Simulation summary

crystal	case	functional	remark	transition-state level, with the zero of energy at the separated reactants [eV]	ΔE‡ (from the adsorbed state) [eV]	increase in TS energy caused by the inhibitor, relative to the uninhibited surface, each at its best site [eV]	ΔE, separated reactants → adsorbed products [eV]	ΔE_rxn (separated reactants → separated products) [eV]
a-SiO2 in the dried state (surface concentration of free OH: 1.4/nm²) with Si sites that are strained and exposed	reaction O-H* + HfCl4 → O-HfCl3* + HCl at a full inhibitor layer of butanethiol (bound by BuSH → C4H9S* + H*; 0.7 per nm²), 1.45 nm² cell	rev-vdW-DF2//r2SCAN+rVV10	not checked against measurements; one patch of a glass that a learned potential made; the slab has a lower form	-0.15	0.65	0.06	-0.26	-0.07